Calculated properties

Ru3Co (No. 25), on the lattice of Ru3Rh by revTPSS → net magnetic moment μ 0.20 Bohr magnetons per atom